Simulation summary

1. beta-trisilicon tetranitride (#176), P replacing N, charge -1, spin 1/2, on the N site with 3 Si at a mean 1.74 Å, about C1 symmetry, nucleus: Si with 4 N at 1.72 to 1.80 Å and 1 Si at 2.45 Å, 2.45 Å from the atom with the most spin: PBEsol on HSE06 geometries (remark: this charge is never the stable one; the isotropic part lacks core polarization) isotropic ²⁹Si hyperfine coupling a -40.1 MHz, axial ²⁹Si hyperfine coupling b (A∥ = a + 2b) -16.6 MHz
2. sinoite (disilicon dinitride oxide), Cu replacing Si, charge -1, spin 1, about C1 symmetry, nucleus: Si with 1 O at 1.63 Å and 3 N at 1.69 to 1.74 Å, 3.14 Å from the atom with the most spin: r2SCAN on HSE06 geometries (remark: the isotropic part lacks core polarization) isotropic ²⁹Si hyperfine coupling a 7.19 MHz, axial ²⁹Si hyperfine coupling b (A∥ = a + 2b) -0.61 MHz
3. diamond cubic Si (Fd-3m), interstitial Mn, charge 0, spin 3/2, about C3v symmetry, nucleus: Si with 4 Si at 2.32 to 2.38 Å and 1 Mn at 2.48 Å, 2.48 Å from the atom with the most spin: DD-PBE0 on HSE06 geometries (remark: the isotropic part lacks core polarization) isotropic ²⁹Si hyperfine coupling a 5.70 MHz, axial ²⁹Si hyperfine coupling b (A∥ = a + 2b) 1.41 MHz
4. 4H-SiC (P63mc), vacancy of Si next to interstitial F, 4H polytype, charge -1, spin 1, on the hexagonal site of Si, about Cs symmetry, nucleus: Si with 4 C at 1.81 to 1.90 Å, 1.81 Å from the atom with the most spin, mean of 2 alike: HSE06 hybrid DFT (remark: the isotropic part lacks core polarization) isotropic ²⁹Si hyperfine coupling a 13.5 MHz, axial ²⁹Si hyperfine coupling b (A∥ = a + 2b) 0.23 MHz